{"compound": "hydroxylated monoclinic HfO2(-111) surface with 2.3 terminal and 2.3 bridging OH groups per nm²", "system": "reaction SiMe3(NMe2) → SiMe3* + NMe2* (with further changes of bonds; SiMe3(NMe2) = (dimethylamino)trimethylsilane), 1.31 nm² slab cell, gas phase at 10 Pa", "method": "transition-state theory on ωB97M-V//r2SCAN+rVV10", "remark": "r2SCAN+rVV10 missed its lab check on sticking probabilities; a lower path may exist; with estimated vibrations", "log10 of the rate constant of the reaction from the adsorbed state in s⁻¹ (250 °C)": 0.9}
{"compound": "amorphous Si3N4 surface with 4.3 NH2 nm⁻² and 4.3 NH nm⁻²", "system": "reaction Ta(NtBu)(NMe2)3 → TaC10H27N4* (in which the surface's N-Si bond parts; Ta(NtBu)(NMe2)3 = (tert-butylimido)tris(dimethylamido)tantalum), 1.16 nm² slab cell, gas phase at 10 Pa", "method": "transition-state theory on HSE06-D3(BJ)//r2SCAN+rVV10", "remark": "r2SCAN+rVV10 missed its lab check on sticking probabilities; crowded by its periodic images; its edge-sharing tetrahedra may be unusually reactive; one patch of a glass that a learned potential made; the slab has a lower form; with estimated vibrations", "log10 of the rate constant of the reaction from the adsorbed state in s⁻¹ (250 °C)": -0.4}